Task: estimate the r2SCAN result for Y$_2$Ru$_2$Ga$_2$C [C2/m, No. 12].
Answer: elastic stiffness C46 -0.1 GPa